First-principles data

Compound	Space group	Case	Theory	Result
Mg6Zn3HgS2Te8	Cm, #8	+2% biaxial strain in the (100) plane	DFT (r2SCAN)	strain energy 3.957 meV atom⁻¹; mean in-plane stress σ∥ (positive = tensile) 0.966 GPa
beta-MoSi2	P6222	-0.5% uniaxial strain along [11-20]	PET-MAD-S 1.6 (machine-learned potential)	strain energy 0.323 meV atom⁻¹; axial stress under uniaxial loading (tensile positive) -1.582 GPa
In2AgAu3Sn3	P3m1, #156	+2.25% shear strain between [11-20] and [0001]	DFT (r2SCAN)	strain energy 0.377 meV atom⁻¹; shear stress 0.300 GPa
MnTiCl6	R-3, #148	+2.25% shear strain between [11-20] and [0001]	MACE-MPA-0 (machine-learned potential)	strain energy 0.706 meV atom⁻¹; shear stress 0.416 GPa
Sr4Pd8Bi3Sb	Fmm2, #42	+3% biaxial strain in the (010) plane, other dimensions held	PET-OMAD-S (machine-learned potential)	strain energy 15.89 meV atom⁻¹; mean in-plane stress σ∥ (positive = tensile) 3.318 GPa
LuFeGe2	Cmcm, #63	-4.5% biaxial strain in the (001) plane	hybrid DFT (HSE06)	strain energy 20.73 meV atom⁻¹; mean in-plane stress σ∥ (positive = tensile) -5.500 GPa
HfCoGe	Pnma, #62	+3% biaxial strain in the (010) plane	PET-OMat-S (machine-learned potential)	strain energy 17.79 meV atom⁻¹; mean in-plane stress σ∥ (positive = tensile) 6.175 GPa
SiO2	P212121, #19	+0.5% biaxial strain in the (001) plane	non-SCC DFTB (tight binding)	strain energy 0.090 meV atom⁻¹; mean in-plane stress σ∥ (positive = tensile) 0.222 GPa
Nb2TiN3	Immm, #71	+1.5% biaxial strain in the (100) plane	PET-OMat-S (machine-learned potential)	strain energy 7.273 meV atom⁻¹; mean in-plane stress σ∥ (positive = tensile) 7.012 GPa
Cd3Zn3Se5Te	P3m1, #156	-0.8% biaxial strain in the (0001) plane	DFT (PBEsol)	strain energy 1.230 meV atom⁻¹; mean in-plane stress σ∥ (positive = tensile) -0.778 GPa
Bi2Sb2STe5	P2/m, #10	+1% biaxial strain in the (001) plane	r2SCAN+D3(BJ)	strain energy 1.456 meV atom⁻¹; mean in-plane stress σ∥ (positive = tensile) 0.728 GPa
AgGaP2Se6	P-31c, #163	-0.5% biaxial strain in the (0001) plane	r2SCAN+D3(BJ)	strain energy 0.516 meV atom⁻¹; mean in-plane stress σ∥ (positive = tensile) -0.651 GPa